DFT results

Task: estimate the HSE06 hybrid DFT result for (V_O + N) near the interface of amorphous SiO2 with overlying orthorhombic HfO2(100) (at a depth of 0.3 Å in orthorhombic HfO2, measured from interface 1) (remark: one site in one model; a metastable level; this method missed its lab check).
Answer: (0/-1) charge transition level above the VBM of orthorhombic HfO2 2.18 eV